{"formula": "IrO2(0001) surface", "sg": "P-3m1, trigonal", "case": "sites: 1", "xc": "RPA, on RPBE's structures", "ΔE_H* (RPA) [eV]": -0.57, "E_ads^RPA(CH3) [eV]": 0.19, "ΔE_H* − ΔE_CH3* at the RPA level [eV]": -0.76}
{"formula": "ordered MgSe0.75S0.25", "sg": "I-42m, tetragonal", "xc": "r²SCAN+rVV10", "volume [Å³/atom]": 25}
{"formula": "La2O2Te", "sg": "I4/mmm, tetragonal", "xc": "DFT (r2SCAN)", "crystal density [g cm⁻³]": 6.47, "decomposition energy (negative if stable) [meV atom⁻¹]": -219, "cohesive energy of the solid [eV atom⁻¹]": 6.46}
{"formula": "AcB3C3", "sg": "Pm-3n, cubic", "xc": "HSEsol", "theoretical lowest direct bandgap [eV]": 2.85, "theoretical E_gap with SO coupling [eV]": 1.68, "crystal density [g cm⁻³]": 8.12, "decomposition energy (negative if stable) [meV atom⁻¹]": 277}